DFT results

O at the Σ5 (210)[001] symmetric tilt grain boundary of Al (fcc), 1.12 solute atoms per nm² by RPBE (remark: the same calculation in r2SCAN missed its lab check) => segregation energy at the most stable site, relative to the most stable site in bulk Al (negative = bound) -0.14 eV